First-principles data

- In4SnSe8 (R3m), at 300 K: r2SCAN+rVV10 lattice thermal conductivity (a) 1.6 W/(m K), lattice thermal conductivity (b) 1.6 W/(m K), lattice thermal conductivity (c) 1.8 W/(m K)
- rutile MnF₂ (P4₂/mnm), at 300 K: r2SCAN+U lattice thermal conductivity 7.2 W/(m K), isotopically pure lattice thermal conductivity 7.2 W/(m K), lattice thermal conductivity in 100 nm grains 5.9 W/(m K), lattice thermal diffusivity 2.6 mm²/s, isochoric heat capacity 2.76 MJ/(m³ K), heat capacity weighted anharmonic linewidth percent of frequency 3.3; vs expt.: thermal conductivity 7.7 W/(m K) (single crystal, along a, 300 K)
- monoclinic Sr₂ZnWO₆, at 300 K: r2SCAN lattice thermal conductivity 2.6 W/(m K), isotopically pure lattice thermal conductivity 2.6 W/(m K), lattice thermal conductivity in 100 nm grains 2.3 W/(m K), lattice thermal diffusivity 0.98 mm²/s, isochoric heat capacity 2.68 MJ/(m³ K), heat capacity weighted anharmonic linewidth percent of frequency 3.5
- Sr₃SiO₅ (P4/ncc), at 600 K: r2SCAN lattice thermal conductivity (a) 1.2 W/(m K), lattice thermal conductivity (b) 1.2 W/(m K), lattice thermal conductivity (c) 1.1 W/(m K)
- 9R perovskite BaSiO₃, at 300 K: r2SCAN lattice thermal conductivity (a) 3.4 W/(m K), lattice thermal conductivity (b) 3.4 W/(m K), lattice thermal conductivity (c) 5.8 W/(m K)
- BaGa4O7 (Pmn21), at 300 K: r2SCAN lattice thermal conductivity (a) 1.2 W/(m K), lattice thermal conductivity (b) 1.4 W/(m K), lattice thermal conductivity (c) 1.6 W/(m K)
- SrPtWO₆ (P312), at 300 K: r2SCAN lattice thermal conductivity (a) 5.8 W/(m K), lattice thermal conductivity (b) 5.8 W/(m K), lattice thermal conductivity (c) 2.8 W/(m K)
- Ca₃Se₂S (P3̄m1), at 600 K: r2SCAN+rVV10 lattice thermal conductivity (a) 4.7 W/(m K), lattice thermal conductivity (b) 4.7 W/(m K), lattice thermal conductivity (c) 4.1 W/(m K)
- Zn2InCr3S8 (R-3m), at 600 K: r2SCAN lattice thermal conductivity 5.3 W/(m K), isotopically pure lattice thermal conductivity 5.3 W/(m K), lattice thermal conductivity in 100 nm grains 3.0 W/(m K), lattice thermal diffusivity 2.5 mm²/s, isochoric heat capacity 2.14 MJ/(m³ K), heat capacity weighted anharmonic linewidth percent of frequency 2.2
- BaSbAsO₆ (P312), at 600 K: r2SCAN lattice thermal conductivity 4.0 W/(m K), isotopically pure lattice thermal conductivity 4.0 W/(m K), lattice thermal conductivity in 100 nm grains 3.2 W/(m K), lattice thermal diffusivity 1.5 mm²/s, isochoric heat capacity 2.58 MJ/(m³ K), heat capacity weighted anharmonic linewidth percent of frequency 2.4
- MgTaNbO6 (P21212), at 600 K: r2SCAN lattice thermal conductivity (a) 3.9 W/(m K), lattice thermal conductivity (b) 2.6 W/(m K), lattice thermal conductivity (c) 2.8 W/(m K)
- GaAlSe3 (Cc), at 300 K: r2SCAN+rVV10 lattice thermal conductivity (a) 6.3 W/(m K), lattice thermal conductivity (b) 5.1 W/(m K), lattice thermal conductivity (c) 7.3 W/(m K)
- KPt₂S₃ (R3̄m), at 600 K: r2SCAN lattice thermal conductivity (a) 2.3 W/(m K), lattice thermal conductivity (b) 2.3 W/(m K), lattice thermal conductivity (c) 0.33 W/(m K)
- CaNb2O4 (Pbcm), at 300 K: r2SCAN lattice thermal conductivity (a) 34 W/(m K), lattice thermal conductivity (b) 11 W/(m K), lattice thermal conductivity (c) 32 W/(m K)
- BiZnInS₄ (Imma), at 300 K: r2SCAN lattice thermal conductivity (a) 2.9 W/(m K), lattice thermal conductivity (b) 2.4 W/(m K), lattice thermal conductivity (c) 2.6 W/(m K)
- Ba6SbP3 (P21/m), at 300 K: r2SCAN+rVV10 lattice thermal conductivity 1.1 W/(m K), isotopically pure lattice thermal conductivity 1.1 W/(m K), lattice thermal conductivity in 100 nm grains 0.86 W/(m K), lattice thermal diffusivity 1.1 mm²/s, isochoric heat capacity 1.01 MJ/(m³ K), heat capacity weighted anharmonic linewidth percent of frequency 2.8
- CaGeF6 (R-3), at 300 K: r2SCAN lattice thermal conductivity 1.7 W/(m K), isotopically pure lattice thermal conductivity 1.7 W/(m K), lattice thermal conductivity in 100 nm grains 1.5 W/(m K), lattice thermal diffusivity 0.73 mm²/s, isochoric heat capacity 2.34 MJ/(m³ K), heat capacity weighted anharmonic linewidth percent of frequency 6.0
- ordered CaSe₀.₅S₀.₅ (R3̄m), at 300 K: r2SCAN lattice thermal conductivity 9.9 W/(m K), isotopically pure lattice thermal conductivity 11 W/(m K), lattice thermal conductivity in 100 nm grains 6.8 W/(m K), lattice thermal diffusivity 6.3 mm²/s, isochoric heat capacity 1.58 MJ/(m³ K), heat capacity weighted anharmonic linewidth percent of frequency 0.84
- Cr₂UO₆ (P3̄1m), at 600 K: r2SCAN+U lattice thermal conductivity 11 W/(m K), isotopically pure lattice thermal conductivity 11 W/(m K), lattice thermal conductivity in 100 nm grains 7.5 W/(m K), lattice thermal diffusivity 3.2 mm²/s, isochoric heat capacity 3.44 MJ/(m³ K), heat capacity weighted anharmonic linewidth percent of frequency 1.6
- K2Sm2IrO7 (R-3c), at 300 K: r2SCAN lattice thermal conductivity 2.8 W/(m K), isotopically pure lattice thermal conductivity 2.8 W/(m K), lattice thermal conductivity in 100 nm grains 2.0 W/(m K), lattice thermal diffusivity 1.2 mm²/s, isochoric heat capacity 2.35 MJ/(m³ K), heat capacity weighted anharmonic linewidth percent of frequency 3.4
- CaAsP (C2), at 600 K: r2SCAN lattice thermal conductivity (a) 2.3 W/(m K), lattice thermal conductivity (b) 1.5 W/(m K), lattice thermal conductivity (c) 2.1 W/(m K)
- CaTaWO6 (P42nm), at 300 K: r2SCAN+U lattice thermal conductivity (a) 7.1 W/(m K), lattice thermal conductivity (b) 7.1 W/(m K), lattice thermal conductivity (c) 5.6 W/(m K)
- delafossite YCuO₂ (R3̄m), at 600 K: r2SCAN lattice thermal conductivity 8.6 W/(m K), isotopically pure lattice thermal conductivity 8.7 W/(m K), lattice thermal conductivity in 100 nm grains 5.5 W/(m K), lattice thermal diffusivity 3.4 mm²/s, isochoric heat capacity 2.55 MJ/(m³ K), heat capacity weighted anharmonic linewidth percent of frequency 4.2
- Mg₇FeSi₄O₁₆ (P1̄), at 600 K: r2SCAN+U lattice thermal conductivity (a) 5.4 W/(m K), lattice thermal conductivity (b) 4.8 W/(m K), lattice thermal conductivity (c) 2.5 W/(m K)